Calculations on ordered Sc₀.₂In₀.₄Al₀.₄N (space group R3m, No. 160) with N12 yield a calculated lowest direct bandgap of 0.534 eV.
Calculations on Li3SbSSe3 (space group R3m) with HSE06 yield a calculated lowest direct bandgap of 3.073 eV.
Calculations on InAl2P2As (space group P3m1) with B3PW91 yield a calculated lowest direct bandgap of 2.050 eV.
With LAK, we obtain for O₃W (space group P-42₁m, No. 113) (-2.4% strain along [001], no Poisson relaxation) a calculated lowest direct bandgap of 1.944 eV. In experiments on unstrained O3W (P21/c), the smallest direct gap is 3.5 eV (direct optical gap, photoelectrochemical).
With r²SCAN, we obtain for As₂Cu₃K₂Rb (space group R-3m, No. 166) a calculated lowest direct bandgap of 1.419 eV.
With HSE06@PBE, we obtain for ordered Cd₀.₂₅Hg₀.₂₅Zn₀.₅Te (space group Cm, No. 8) ((001) in-plane biaxial strain of -1%) a calculated lowest direct bandgap of 1.134 eV.
With HSE03, we obtain for Bi₂Hf₂PdRu (space group I-42d, No. 122) a calculated lowest direct bandgap of 0.542 eV.
Calculations on Cd5SSeTe3 (space group R3m) with HSE06 yield a calculated lowest direct bandgap of 1.006 eV.